According to r2SCAN ΔSCF on r2SCAN+rVV10 geometries, a Mo atom (in ClMoO2; bonded to 2 O and Cl, and to 3 Mo of the surface) of reacted MoO2Cl2 (split into ClMo (on Mo), 2 × O (on Mo) and Cl (on Mo)) on adsorbate-free Mo(110) (surface coverage 0.89 nm⁻²) (remark: its lab check passed, but had no case like this; other products may be lower; less sure for a transition metal in a compound) has a core-level Mo 3d5/2 binding energy (from the Fermi level, calibrated to one measured line) of 227.79 eV, a core-level Mo 3d5/2 binding-energy shift (relative to the substrate's own line) of -0.10 eV, an initial-state part of the Mo 3d5/2 shift (relative to the substrate's own line) of 0.11 eV and a final-state (screening) part of the Mo 3d5/2 shift (relative to the substrate's own line) of -0.21 eV.